DFT results

Formula	System	Functional	Remark	Fermi level position above the Si0.5Ge0.5 VBM where the stable charge state changes between 0 and -1 [eV]
near-interface Si vacancy in SiO2/Si0.5Ge0.5(001) with the Si0.5Ge0.5 strained to match Si	2.2 Å from interface 1 on the Si0.5Ge0.5 side, at a site with 2 Ge and 2 Si nearest neighbours	HISS	one site in one model; not converged with the cell's size; the same calculation in HSE06 missed its lab check	0.46